Calculations on bis(ethylcyclopentadienyl)ruthenium adsorbed on a full inhibitor layer of aniline (bound by aniline → C6H6N* + ½ H2; 2.7 per nm²) on bare W(110) (1.48 nm² cell, gas at 10 Pa) with transition-state theory on optB88-vdW//r²SCAN+rVV10 (remark: not checked against measurements; with estimated vibrations) yield a log10 of the equilibrium fractional coverage by the intact molecule, ignoring reactions (250 °C) of -3.8.
With transition-state theory on rev-vdW-DF2//r²SCAN+rVV10, we obtain for MoCl5 adsorbed on molybdenum (110) surface with an ordered (2×1) oxygen adlayer in three-fold hollows at half-monolayer coverage (supercell area 1.12 nm², p_gas = 10 Pa) (remark: not checked against measurements; includes a rearrangement of the surface; the adsorbed molecule has a nearly broken bond) a log10 of the equilibrium fractional coverage by the intact molecule, ignoring reactions (250 °C) of 0.0.
With transition-state theory on rev-vdW-DF2//r²SCAN+rVV10, we obtain for WCl5 adsorbed on a full inhibitor layer of acetylacetone (enol) (bound by Hacac + OH* → C5H7O2* + H2O; 3.6 per nm²), less one molecule per cell, on amorphous Al2O3 with 7.2 OH per nm² (1.11 nm² cell, gas at 10 Pa) (remark: not checked against measurements; one patch of a glass that a learned potential made; the slab has a lower form; with estimated vibrations) a log10 of the equilibrium fractional coverage by the intact molecule, ignoring reactions (400 °C) of -6.8.
With transition-state theory on r²SCAN+rVV10, we obtain for (ethylcyclopentadienyl)(pyrrolyl)ruthenium adsorbed on a full inhibitor layer of aniline (bound by aniline → C6H6N* + ½ H2; 5.4 per nm²) on bare Cu(111) (1.48 nm² cell, gas at 10 Pa) (remark: not checked against measurements; with estimated vibrations) a log10 of the equilibrium fractional coverage by the intact molecule, ignoring reactions (250 °C) of -9.9.
With transition-state theory on rev-vdW-DF2//r²SCAN+rVV10, we obtain for bis(cyclopentadienyl)cobalt adsorbed on a full inhibitor layer of acetylacetone (enol) (bound by Hacac → C5H7O2* + ½ H2; 2.5 per nm²), less one molecule per cell, on bare ruthenium(0001) (supercell area 1.57 nm², p_gas = 10 Pa) (remark: not checked against measurements; with estimated vibrations) a log10 of the equilibrium fractional coverage by the intact molecule, ignoring reactions (250 °C) of -2.8.
Calculations on tricarbonyl(trimethylenemethane)ruthenium adsorbed on a full inhibitor layer of aniline (bound by aniline → C6H6N* + H*; 1.7 per nm²), less one molecule per cell, on bare amorphous HfO2 substrate (supercell area 1.19 nm², p_gas = 10 Pa) with transition-state theory on r²SCAN+rVV10 (remark: not checked against measurements; one patch of a glass that a learned potential made; the reference layer relaxed to a lower form; with estimated vibrations) yield a log10 of the equilibrium fractional coverage by the intact molecule, ignoring reactions (250 °C) of -3.4.
With transition-state theory on rev-vdW-DF2//r²SCAN+rVV10, we obtain for bis(ethylcyclopentadienyl)ruthenium adsorbed on a full inhibitor layer of acetone (bound by acetone → C3H5O* + ½ H2; 3.4 per nm²), less one molecule per cell, on pristine TiN(100) (supercell area 1.78 nm², p_gas = 10 Pa) (remark: not checked against measurements; with estimated vibrations) a log10 of the equilibrium fractional coverage by the intact molecule, ignoring reactions (250 °C) of -5.7.
Calculations on H2 adsorbed on a full inhibitor layer of bis(dimethylamino)dimethylsilane (bound by SiMe2(NMe2)2 + H* → SiC4H12N* + C2H7N; 2.0 per nm²) on amorphous MoO3 with an OH density of 4.1 nm⁻², as a model of native Mo oxide (supercell area 1.46 nm², p_gas = 10 Pa) with transition-state theory on optB88-vdW//r²SCAN+rVV10 (remark: r2SCAN+rVV10 missed its lab check on layers' densities and losses; one patch of a glass that a learned potential made) yield a log10 of the equilibrium fractional coverage by the intact molecule, ignoring reactions (250 °C) of -7.1.
With transition-state theory on optB88-vdW//r²SCAN+rVV10, we obtain for bis(ethylbenzene)molybdenum adsorbed on α-cristobalite SiO2(101) with 4.9 single silanols per nm² (1.63 nm² cell, gas at 10 Pa) (remark: not checked against measurements) a log10 of the equilibrium fractional coverage by the intact molecule, ignoring reactions (250 °C) of -3.5.
With transition-state theory on r²SCAN+rVV10, we obtain for MoO2Cl2 adsorbed on a full inhibitor layer of butanal (bound by butanal → C4H7O* + ½ H2; 5.4 per nm²) on bare platinum(111) (supercell area 1.67 nm², p_gas = 10 Pa) (remark: not checked against measurements; the reference layer relaxed to a lower form; with estimated vibrations) a log10 of the equilibrium fractional coverage by the intact molecule, ignoring reactions (400 °C) of -10.3.
With transition-state theory on optB88-vdW//r²SCAN+rVV10, we obtain for bis(ethylbenzene)molybdenum adsorbed on (0001) face of 4H-SiC with a single OH on every outermost silicon (supercell area 0.98 nm², p_gas = 10 Pa) (remark: not checked against measurements; an electron probably moves on adsorption; on the hexagonally stacked one of this polytype's two terraces) a log10 of the equilibrium fractional coverage by the intact molecule, ignoring reactions (250 °C) of -4.0.
With transition-state theory on HSE06-D3(BJ)//r²SCAN+rVV10, we obtain for H2 adsorbed on AlN(0001), with NH2 on three in four of the top Al atoms and NH3 on the rest, carrying the product of N-H* + MoO2Br2 → N-MoO2Br* + HBr (1.00 nm² cell, gas at 10 Pa) (remark: not checked against measurements; the polar slab has an unscreened field; the precursor's own reaction is doubtful) a log10 of the equilibrium fractional coverage by the intact molecule, ignoring reactions (250 °C) of -7.4.
With transition-state theory on optB88-vdW//r²SCAN+rVV10, we obtain for Hf(NO3)4 adsorbed on wurtzite-type CoO(0001) surface with a bridging OH coverage of 5.7 nm⁻² (model of the native oxide of Co) (supercell area 1.40 nm², p_gas = 10 Pa) (remark: not checked against measurements; includes a rearrangement of the surface; the adsorbed molecule has a nearly broken bond; this method nearly closes the oxide's gap) a log10 of the equilibrium fractional coverage by the intact molecule, ignoring reactions (250 °C) of 0.0.
With transition-state theory on ωB97M-V//r²SCAN+rVV10, we obtain for (cyclopentadienyl)tris(dimethylamido)hafnium adsorbed on a full inhibitor layer of octylphosphonic acid (bound by OctPO3H2 + NH2* → PC8H18O3* + NH3; 4.3 per nm²), less one molecule per cell, on a-Si3N4 slab terminated by NH2 (4.3 nm⁻²) and NH (4.3 nm⁻²) (supercell area 1.16 nm², p_gas = 10 Pa) (remark: not checked against measurements; one patch of a glass that a learned potential made; the reference layer relaxed to a lower form; the slab has a lower form; with estimated vibrations) a log10 of the equilibrium fractional coverage by the intact molecule, ignoring reactions (250 °C) of -7.9.
With transition-state theory on optB88-vdW//r²SCAN+rVV10, we obtain for HfCl4 adsorbed on a full inhibitor layer of butanethiol (bound by BuSH + NH2* → C4H9S* + NH3; 3.4 per nm²) on Si(100)-(2×1) with one Si–NH2 and one Si–H per dimer and all Si–NH2 sites along the same edge of the row (supercell area 1.18 nm², p_gas = 10 Pa) (remark: not checked against measurements; with estimated vibrations) a log10 of the equilibrium fractional coverage by the intact molecule, ignoring reactions (250 °C) of -3.7.
Calculations on GeCl4 adsorbed on Si0.5Ge0.5(100)-(2×1):H (1 H per dimer atom) (supercell area 1.22 nm², p_gas = 10 Pa) with transition-state theory on ωB97M-V//r²SCAN+rVV10 (remark: not checked against measurements; one random arrangement of the alloy) yield a log10 of the equilibrium fractional coverage by the intact molecule, ignoring reactions (250 °C) of -8.2.
With transition-state theory on optB88-vdW//r²SCAN+rVV10, we obtain for Mo(CO)6 adsorbed on CoSi2(111) terminating in a Si-Co-Si sandwich layer, without adsorbates (supercell area 1.10 nm², p_gas = 10 Pa) (remark: not checked against measurements; a lower, reacted state exists; includes a rearrangement of the surface; the adsorbed molecule has a nearly broken bond) a log10 of the equilibrium fractional coverage by the intact molecule, ignoring reactions (250 °C) of -14.3.
With transition-state theory on optB88-vdW//r²SCAN+rVV10, we obtain for MoO2Cl2 adsorbed on a full inhibitor layer of trimethoxy(propyl)silane (bound by Si(nPr)(OMe)3 + H* → SiC5H13O2* + CH4O; 2.0 per nm²) on amorphous WO3 with 4.1 × 10¹⁴ OH/cm² (model of W native oxide) (supercell area 1.46 nm², p_gas = 10 Pa) (remark: not checked against measurements; one patch of a glass that a learned potential made; with estimated vibrations) a log10 of the equilibrium fractional coverage by the intact molecule, ignoring reactions (400 °C) of -8.4.
With transition-state theory on HSE06-D3(BJ)//r²SCAN+rVV10, we obtain for H2 adsorbed on hydroxylated monoclinic ZrO2(-111), with 4.5 bridging OH per nm², carrying the product of Ru(chd)(CO)3 → Ru(chd)(CO)2* + CO (supercell area 1.33 nm², p_gas = 10 Pa) (remark: not checked against measurements) a log10 of the equilibrium fractional coverage by the intact molecule, ignoring reactions (250 °C) of -7.5.
Calculations on H2O adsorbed on a full inhibitor layer of trimethoxy(propyl)silane (bound by Si(nPr)(OMe)3 → SiC5H13O2* + CH3O*; 1.3 per nm²) on bare C54-phase TiSi2(001) (supercell area 1.57 nm², p_gas = 10 Pa) with transition-state theory on r²SCAN+rVV10 (remark: this method missed its lab check on layers' densities and losses; the slab has a lower form) yield a log10 of the equilibrium fractional coverage by the intact molecule, ignoring reactions (250 °C) of -3.2.
Calculations on H2 adsorbed on Cu2O(100) terminated by 5.6 bridging OH per nm² (native Cu oxide model) with the chemisorbed product of WF6 at O-H*, namely O-WF5*, after HF is eliminated (supercell area 1.43 nm², p_gas = 10 Pa) with transition-state theory on rev-vdW-DF2//r²SCAN+rVV10 (remark: not checked against measurements) yield a log10 of the equilibrium fractional coverage by the intact molecule, ignoring reactions (250 °C) of -7.9.
With transition-state theory on HSE06-D3(BJ)//r²SCAN+rVV10, we obtain for H2 adsorbed on amorphous Ta2O5 with 4.7 OH per nm², carrying the product of O-H* + Ru(cymene)(chd) → O-Ru(cymene)(chd·H)* (1.27 nm² cell, gas at 10 Pa) (remark: not checked against measurements; one patch of a glass that a learned potential made; the slab has a lower form) a log10 of the equilibrium fractional coverage by the intact molecule, ignoring reactions (250 °C) of -7.7.
With transition-state theory on optB88-vdW//r²SCAN+rVV10, we obtain for H2 adsorbed on a full inhibitor layer of acetic acid (bound by AcOH + OH* → C2H3O2* + H2O; 3.8 per nm²) on disordered RuO2 adlayer on Ru(0001) with surface OH coverage of 3.8 per nm² (model of native RuOx on Ru) (supercell area 1.57 nm², p_gas = 10 Pa) (remark: r2SCAN+rVV10 missed its lab check on layers' densities and losses; its electronic state is in doubt; one patch of a glass that a learned potential made) a log10 of the equilibrium fractional coverage by the intact molecule, ignoring reactions (250 °C) of -9.8.